YThFe4B4 (space group P4/mmm)
functional: DFT (r2SCAN)
bulk modulus: 151 GPa

Pd3TiS4 (space group Pm-3n)
functional: DFT-PBEsol
volume: 17.1 Å³/atom

iron triiodide (space group Fd-3m)
functional: r2SCAN+U+rVV10
shear modulus: 12 GPa
Young's modulus: 30 GPa

Ca5LaCo6N6 (space group P21/m)
functional: r2SCAN+DMFT at 600 K with a fixed double counting, paramagnetic
paramagnet's gap by DMFT: 0.0 eV
largest instantaneous local moment along one axis by DMFT: 1.67 μB
paramagnet's largest lasting local moment along one axis by DMFT: 1.08 μB

Cu(C10H10N4)(NO3)2 (space group P-1)
functional: r2SCAN+rVV10
volume: 10.5 Å³/atom

NaLiS (space group Pnma)
functional: r2SCAN+rVV10
bulk modulus: 41 GPa

MgGa2C2 (space group P21/m)
functional: DFT (r2SCAN)
density: 4.02 g/cm³
energy above competing phases: 55 meV/atom
cohesive energy: 4.56 eV/atom
states at Fermi level: 0.18 per eV per atom

Pd2HfO5 (space group P2/m)
functional: DFT (r2SCAN)
volume: 11.8 Å³/atom